DFT results

| Formula | Symmetry | System | Functional | Remark | Specific surface energy [J m-2] |
|---|---|---|---|---|---|
| Sc3As2S | P-3m1 | (10-10) surface, 16.3 Å film | WC | doubtful: it includes the strain energy of another functional's geometry | 1.91 |
| CrMnRuSb | F4̄3m | (110)-oriented surface, thickness t = 6.5 Å | PBEsol | doubtful: the cells may be in different spin or electronic states, so their differences needn't come from the stated change | 2.16 |
| CsCNSe | Pnma | (100) surface, 4.0 Å film | SCAN+rVV10 | doubtful: it includes the strain energy of another functional's geometry | 0.17 |
| Cd₂HgTe₃ | Pmn2₁ | (100)-oriented surface, thickness t = 9.2 Å | r2SCAN+rVV10 | - | 0.32 |
| AuCu₂ | I4/mmm | (110)-oriented surface, thickness t = 4.3 Å | HSE06 | doubtful: it includes the strain energy of another functional's geometry | 1.05 |
| In3GaPAs3 | P3m1 | (11-20) surface, 8.4 Å film | PBEsol | - | 0.50 |
| MnFeAl | P4/nmm | (100)-oriented surface, thickness t = 4.2 Å | r2SCAN | - | 1.96 |
| BaNiSnGe₂ | I4mm | (100)-oriented surface, thickness t = 9.1 Å | BEEF-vdW | doubtful: it includes the strain energy of another functional's geometry | 0.60 |